Calculations on an O atom (bonded to 1 Ga and 2 Zn; 2.74 Å from the defect) at an O vacancy (charge 0; the missing O was bonded to 1 Ga and 2 Zn; nearest metals Ga at 1.5 Å, Zn at 1.6 Å, Zn at 1.8 Å, Zn at 2.9 Å and Zn at 3.8 Å) in amorphous Ga-Zn oxide (Ga:Zn = 1:1) with HSE06 on r2SCAN geometries (remark: such values missed their lab check; a learned potential made the glass) yield a ¹⁷O quadrupole coupling constant (C_Q) of 5.13 MHz.
With r²SCAN, we obtain for an O atom (bonded to 1 In and 2 Ga; 2.85 Å from the defect) at an O vacancy holding one H (charge -1; as H on metal; the missing O was bonded to 1 In and 2 Ga; nearest metals Ga at 1.8 Å, In at 2.4 Å, Ga at 2.8 Å, In at 3.4 Å and Ga at 3.5 Å) in amorphous In-Ga-Zn oxide (In:Ga:Zn = 3:2:1) (remark: such values missed their lab check; a learned potential made the glass; it may ionize in a larger cell; metals trap two of the electrons, and in HSE06 such forms are almost never as stable as charge +1) a ¹⁷O quadrupole coupling constant (C_Q) of 5.67 MHz and an asymmetry parameter η of the electric field gradient tensor of 0.10.
With LAK on r2SCAN geometries, we obtain for an O atom (bonded to 1 Ga and 3 Zn; 3.34 Å from the defect) at an O vacancy (charge 0; the missing O was bonded to 4 Zn; nearest metals Zn at 1.5 Å, Zn at 1.8 Å, Zn at 1.9 Å, Zn at 2.5 Å and Zn at 3.3 Å) in gallium zinc oxide (amorphous, 1 Ga per 5 Zn) (remark: such values missed their lab check; a learned potential made the glass) a ¹⁷O quadrupole coupling constant (C_Q) of -4.41 MHz.
Calculations on an O atom (bonded to 3 In and 1 Zn at 2.07 to 2.26 Å) in indium zinc oxide (amorphous, 1 In per 3 Zn) (defect-free, melt-quenched sample 6) with r2SCAN with semicore states (remark: such values missed their lab check; a learned potential made the glass) yield a ¹⁷O quadrupole coupling constant (C_Q) of -2.29 MHz.
With LAK on r2SCAN geometries, we obtain for an O atom (bonded to 3 In; 3.52 Å from the defect) at an O vacancy (charge +2; the missing O was bonded to 2 In and 1 Zn; nearest metals Zn at 2.3 Å, In at 2.3 Å, In at 2.5 Å, Zn at 3.0 Å and Zn at 3.1 Å) in indium zinc oxide (amorphous, 5 In per 1 Zn) (remark: such values missed their lab check; a learned potential made the glass) a ¹⁷O quadrupole coupling constant (C_Q) of 4.61 MHz.
With LAK on r2SCAN geometries, we obtain for an O atom (bonded to 3 Ga and 1 Zn; to 2 Ga and 2 Zn without the defect; 2.16 Å from the defect) at an O vacancy (charge +2; the missing O was bonded to 2 Ga and 1 Zn; nearest metals Ga at 2.1 Å, Zn at 2.1 Å, Ga at 2.5 Å, Zn at 2.8 Å and Ga at 3.1 Å) in amorphous Ga-Zn oxide (Ga:Zn = 2:1) (remark: such values missed their lab check; a learned potential made the glass; includes a lasting rearrangement of the glass) a ¹⁷O quadrupole coupling constant (C_Q) of 2.43 MHz.
With r2SCAN with semicore states, we obtain for an O atom (bonded to 3 Ga at 1.84 to 1.98 Å) in amorphous mixed oxide of indium, gallium and zinc in the atomic proportions 1:4:1 (defect-free, melt-quenched sample 6) (remark: such values missed their lab check; a learned potential made the glass; the sign means little, as η is near 1) a ¹⁷O quadrupole coupling constant (C_Q) of -3.83 MHz.
With LAK on r2SCAN geometries, we obtain for an O atom (bonded to 1 In, 1 Ga and 1 Zn; 2.86 Å from the defect) at an O vacancy holding two H (charge 0; as two H on metals; the missing O was bonded to 1 In and 2 Zn; nearest metals Zn at 2.0 Å, In at 2.0 Å, Zn at 2.3 Å, In at 3.2 Å and Ga at 3.5 Å) in amorphous In-Ga-Zn oxide (In:Ga:Zn = 3:1:2) (remark: such values missed their lab check; a learned potential made the glass) a ¹⁷O quadrupole coupling constant (C_Q) of 3.40 MHz.
With r²SCAN, we obtain for an O atom (bonded to 3 In and 1 Zn; 3.43 Å from the defect) at an O vacancy holding two H (charge 0; as two H on metals; the missing O was bonded to 4 In; nearest metals In at 2.1 Å, In at 2.3 Å, In at 2.4 Å, In at 2.8 Å and Zn at 3.7 Å) in amorphous In-Zn oxide (In:Zn = 2:1) (remark: such values missed their lab check; a learned potential made the glass) a ¹⁷O quadrupole coupling constant (C_Q) of 2.97 MHz and an asymmetry parameter η of the electric field gradient tensor of 0.76.
Calculations on an O atom (bonded to 3 Ga; 2.84 Å from the defect) at an O vacancy holding two H (charge +2; as one H on metal and a hydroxyl; the missing O was bonded to 3 Ga; nearest metals Ga at 1.8 Å, Ga at 2.1 Å, Ga at 2.1 Å, Ga at 3.1 Å and Ga at 3.6 Å) in indium gallium oxide (amorphous, 1 In per 5 Ga) with LAK on r2SCAN geometries (remark: such values missed their lab check; a learned potential made the glass; the sign means little, as η is near 1) yield a ¹⁷O quadrupole coupling constant (C_Q) of 3.84 MHz.
Calculations on an O atom (bonded to 3 In and 1 Ga; 2.94 Å from the defect) at an O vacancy holding one H (charge +1; as H on metal; the missing O was bonded to 4 In; nearest metals In at 2.0 Å, In at 2.2 Å, In at 2.4 Å, In at 2.6 Å and In at 3.3 Å) in indium gallium oxide (amorphous, 3 In per 1 Ga) with LAK on r2SCAN geometries (remark: such values missed their lab check; a learned potential made the glass) yield a ¹⁷O quadrupole coupling constant (C_Q) of -0.66 MHz.
Calculations on an O atom (bonded to 1 In, 2 Ga and 1 Zn; 3.46 Å from the defect) at interstitial H (charge +1; as a hydroxyl; nearest metals In at 2.6 Å, Zn at 2.7 Å, In at 2.8 Å, Zn at 2.9 Å and In at 3.0 Å) in amorphous mixed oxide of indium, gallium and zinc in the atomic proportions 1:2:1 with r²SCAN (remark: such values missed their lab check; a learned potential made the glass; the sign means little, as η is near 1) yield a ¹⁷O quadrupole coupling constant (C_Q) of 2.70 MHz and an asymmetry parameter η of the electric field gradient tensor of 0.95.
Calculations on an O atom (bonded to 3 Ga; 3.08 Å from the defect) at an O vacancy holding two H (charge 0; as two H on metals; the missing O was bonded to 2 Ga and 1 Zn; nearest metals Ga at 1.7 Å, Ga at 1.9 Å, Zn at 2.0 Å, Ga at 3.0 Å and Ga at 3.2 Å) in gallium zinc oxide (amorphous, 5 Ga per 1 Zn) with LAK on r2SCAN geometries (remark: such values missed their lab check; a learned potential made the glass) yield a ¹⁷O quadrupole coupling constant (C_Q) of 6.11 MHz.
Calculations on an O atom (bonded to 1 In and 2 Ga at 1.81 to 2.20 Å) in amorphous mixed oxide of indium, gallium and zinc in the atomic proportions 2:3:1 (defect-free, melt-quenched sample 6) with r2SCAN with semicore states (remark: such values missed their lab check; a learned potential made the glass) yield a ¹⁷O quadrupole coupling constant (C_Q) of -3.66 MHz.
With HSE06 on r2SCAN geometries, we obtain for an O atom (bonded to 1 Ga and 2 Zn; 2.77 Å from the defect) at an O vacancy (charge +2; the missing O was bonded to 2 Ga and 2 Zn; nearest metals Zn at 2.1 Å, Ga at 2.5 Å, Ga at 2.6 Å, Ga at 2.6 Å and Zn at 2.7 Å) in gallium zinc oxide (amorphous, 1 Ga per 2 Zn) (remark: such values missed their lab check; a learned potential made the glass) a ¹⁷O quadrupole coupling constant (C_Q) of 3.38 MHz.
Calculations on an O atom (bonded to 4 Zn; 3.70 Å from the defect) at interstitial H (charge -1; as a hydroxyl; nearest metals Zn at 2.3 Å, Zn at 2.4 Å, Zn at 2.5 Å, Zn at 2.6 Å and In at 2.8 Å) in amorphous mixed oxide of indium, gallium and zinc in the atomic proportions 2:1:3 with HSE06 on r2SCAN geometries (remark: such values missed their lab check; a learned potential made the glass; metals trap two of the electrons, and in HSE06 such forms are almost never as stable as charge +1; includes a lasting rearrangement of the glass) yield a ¹⁷O quadrupole coupling constant (C_Q) of 2.38 MHz.